Simulation summary

| Compound | Symmetry | System | Theory | Remark | Result | lab value |
|---|---|---|---|---|---|---|
| orthorhombic LiCaN (0 1 0) | Pnma | 3.6 Å film | DFT (PBEsol) | - | valence band maximum below the vacuum level 2.40 eV | - |
| zinc-blende aluminium phosphide (1 1 0) | - | 11.6 Å film | DFT (PBEsol) | - | surface energy per unit area 1.00 J/m2 | - |
| trigonal TiSnSe$_{4}$ | P$\bar{3}$m1 | neutral vacant Se site (next to 3 Ti), 24-atom cell, from the pure elements | rSCAN | doubtful: it includes the strain energy of another functional's geometry | E$_{form}$ 2.47 eV | - |
| tetragonal Ru$_{2}$Pt$_{2}$NiAl$_{5}$ (1 1 0) | P4mm | 8.7 Å film | DFT (r2SCAN) | - | E$_{vac}$ − E$_{F}$ 4.84 eV | - |
| trigonal ordered GaSe$_{0.75}$S$_{0.25}$ | P3m1 | substitutional Cd impurity at the Ga site (site 4 of 4), 1 in 16 | PBE+D3(BJ) | doubtful | net spin magnetization integrated over the cell 0.190 Bohr magnetons; maximum local spin moment 0.015 Bohr magnetons | - |
| rhombohedral ordered Cd$_{0.6}$Hg$_{0.4}$S$_{0.8}$Se$_{0.2}$ | R3m | - | Stillinger-Weber (force field) | without LO-TO splitting | highest-frequency Γ mode without LO–TO splitting 372 cm⁻¹ | - |
| GeSiO4 | C2221 | - | SCAN | - | computed energy gap 5.11 eV | - |
| TiNbCuAl5 | P4/mmm | neutral Cu vacancy, 32-atom cell, from the pure elements | DFT (r2SCAN) | - | E$_{form}$ 1.16 eV | - |
| tetragonal Sn$_{3}$ZnO$_{4}$ | I4mm | nanosheet, 2 layers | PBE+D3(BJ) | - | computed lowest direct bandgap 2.014 eV | - |
| Mg2Zn3S5 | R3m | Sb substituting for Mg (site 2 of 2), 1 in 8 | AM05 | doubtful: it includes the strain energy of another functional's geometry | energy of substitution 4.53 eV | - |
| Ga6P5As | Pm | Al substituting for Ga (site 3 of 6), 1 in 12 | HSE06@PBE | doubtful | computed maximum bandgap in the neighbourhood of the Fermi energy 2.127 eV | - |
| Rb3BrI2 | P4/mmm | (110) surface, 9.1 Å film | HSE06@PBE | - | electron affinity χ 1.46 eV | - |
| tetragonal moly disilicide (1 1 0) | - | 11.3 Å film | DFT (r2SCAN) | - | E$_{vac}$ − E$_{F}$ 4.11 eV | MoSi2 (I4/mmm): work function 4.5 eV |
| orthorhombic TiNbO$_{4}$ (1 0 0) | Cmmm | 9.9 Å film | DFT (r2SCAN) | - | electronic DOS in a window of about ±0.2 eV centered on the Fermi energy 0.369 states/eV per atom | - |
| molybdenum(IV) sulfide (MoS$_{2}$) | - | nanosheet | DFT (PBE) | - | valence band maximum below the vacuum level 5.95 eV | - |
| rhombohedral CaZrSb$_{2}$ | R$\bar{3}$m | - | PBE+rVV10L | doubtful: it includes the strain energy of another functional's geometry | E$_{f}$ -0.81 eV per atom | - |
| trigonal Al$_{5}$GaN$_{6}$ | P31m | - | WC | - | E$_{f}$ -1.50 eV per atom | - |
| rhombohedral Ba$_{2}$LaTaO$_{6}$ | R$\bar{3}$ | - | DFT (r2SCAN) | - | unit cell dimension a 6.156 Å; cell length c 14.81 Å | - |
| tetragonal BiCuSeO | P4/nmm | - | SevenNet-0 (machine-learned potential) | - | average volume per atom 17.7 Å³/atom | - |
| rhombohedral ordered AlP$_{0.5}$Sb$_{0.5}$ (11$\bar{2}$0) | R3m | 16.6 Å film | PBE0@PBE | - | valence band maximum below the vacuum level 5.42 eV | - |
| AlB2-type TaB2 | P6/mmm | Nb substituting for Ta, 12.5% Nb | WC | - | electronic DOS in a window of about ±0.4 eV centered on the Fermi energy 0.315 states/eV per atom | - |
| CaCd2As2 | P-3m1 | (11-20) surface, 4.5 Å film | BLYP | - | computed lowest direct bandgap 0.986 eV | - |
| cubic diamond (carbon) | - | - | DFT (PBEsol) | - | longitudinal wave speed c$_{L}$ in a polycrystal 18.05 km/s; polycrystalline shear wave velocity 12.19 km/s; Debye temperature (elastic) 2231 K | longitudinal speed of sound 17.5 km/s (diamond), transverse speed of sound 12.3 km/s (diamond, derived from measured elastic constants), Debye temperature 1840 K (diamond, measured at about half the Debye temperature) |
| monoclinic ordered H$_{2}$Mg$_{0.5}$Cd$_{0.5}$O$_{2}$ | C2/m | - | PBE+D3(BJ) | - | Voigt–Reuss–Hill shear modulus 31.99 GPa; modulus of elasticity (Hill average) 80.00 GPa; max. Γ phonon freq. (computed cell) 3727 cm⁻¹; E$_{mix}$ (ref. H$_{2}$CdO$_{2}$ and H$_{2}$MgO$_{2}$, both P$\bar{3}$m1) 13.39 meV/atom; Poisson's ratio (Hill) 0.251 | - |